Calculated properties

We ran HSE06 on Sc<sub>2</sub>MgGeN<sub>4</sub> (space group I-42m, no. 121) (-1% [100] uniaxial strain) and found that its calculated smallest direct gap is 4.373 eV, its E<sub>strained</sub> − E<sub>unstrained</sub> is 0.390 meV atom⁻¹ and its uniaxial stress (+ tensile, − compressive) is -0.894 GPa.

We ran PBEsol on Mo<sub>2</sub>TaHfZr<sub>4</sub>C<sub>8</sub> (space group C2/m, no. 12) ((001)-plane biaxial strain: +1%) and found that its DOS within ~0.4 eV of E<sub>F</sub> is 0.343 states/eV per atom, its E<sub>strained</sub> − E<sub>unstrained</sub> is 3.894 meV atom⁻¹ and its half-trace of the in-plane stress tensor (compression negative) is 5.413 GPa.